compound  space group  system  method  result
PbLuO2  R-3m  -  r2SCAN  incompressibility 111 GPa
CrBO3  R-3c  -  r2SCAN+U  E_form -2.5 eV/atom
La2Ta2C3  C2/m  (001) slab  r2SCAN  work function Φ 2.2 eV
KGeTe2  P-42_1c  -  PBEsol  net magnetization 0.0 μB/atom
Mg2ZnO3  P-3m1  -  r2SCAN  E_form -2.5 eV/atom
LaBiO3  P4/nmm  element: O, temperature: 1200, vacancies: 2  PET-MAD corrected by r2SCAN+U, by classical dynamics  log10 O self-diffusivity (or upper limit) in MD simulations with a DFT-corrected force field at T = 1200 K and 2% O-site vacancy concentration -5.22 cm²/s; log O-ion conductivity (or upper bound) at 1200 K with 2% O vacancies 0.19 log₁₀ of S/cm; E_a for O diffusion (2% O-site vacancies, DFT-corrected MLIP-MD) 0.49 eV
Ag2Cd2P3S9  C2/m  -  r2SCAN+U, scaled to measurement  Mn²⁺ emission energy (r2SCAN+U) 1.47 eV
Ba3Sr4O7  Immm  -  HSE06  calculated VBM–CBM gap 3.9 eV
KWO3F  P-6  -  r2SCAN  incompressibility 31 GPa
NaDyO2  I4_1/amd  -  r2SCANh  V/N 13 Å³ per atom
LiAl7O2N6  P-3m1  -  r2SCAN  V/N 10 Å³ per atom
NaSrHO  P4/nmm  -  r2SCAN  incompressibility 53 GPa
NaY2TiO5Cl  P4/nmm  -  HSE06  calculated smallest valence-to-conduction band separation at the same k-point 3.69 eV
MgZr3C2N2  P-4m2  (201) slab  r2SCAN  specific surface energy 1.7 J/m²
IrPS  Pca2_1  -  r2SCAN+rVV10  E_form -0.9 eV/atom
KTa3W2Ru4As2  P4/mmm  -  r2SCAN+rVV10  net magnetization 0.0 μB/atom
Sr2N  R-3m  neutral vacant N site  r2SCAN+rVV10  total magnetic moment change ΔM upon vacancy formation 0.00 μ_B
monoclinic double perovskite Sr2CaMoO6  -  -  r2SCAN  mass per unit volume 4.91 g/cm3; energy above the convex hull of competing phases -23 meV atom⁻¹; crystal binding energy relative to isolated atoms 5.76 eV/atom
K4Nb20WO55  P4/m  -  r2SCAN  net magnetization 0.0 μB/atom
Ca4PdO5  I4/m  -  r2SCAN+rVV10  shear modulus μ 76 GPa; Young's modulus E 190 GPa
Nb6O  P-1  (011) slab  r2SCAN  work function Φ 4.3 eV
ZnBe3Te4  P3m1  neutral vacant Zn site  r2SCAN+rVV10  total magnetic moment change ΔM upon vacancy formation 0.00 μ_B
Ga23Ge2As12P11  P3m1  no spin  HSE06  calculated VBM–CBM gap 0.3 eV
NiPtTe4  P2/m  -  r2SCAN+rVV10  E_exf per unit area 32.4 meV/Å²; exfoliation energy without dispersion correction 11.8 meV/Å²